DFT results

Crystal, Case, Theory, Mean length of its N-Ti bonds to the surface (before the kick) [Å], pre-kick Bader charge of the kicked N [e], Mean partial charge from Bader analysis on the titanium attached to it before momentum transfer [e]
clean TiN(100), "recoil ejection of N from the surface, kick 25° from the outward normal at a random open azimuth to the N atom, which has 5 N-Ti bonds to the surface and is outermost, 0.71 nm² cell at 0 K", r2SCAN meta-GGA, 2.13, -1.74, 1.76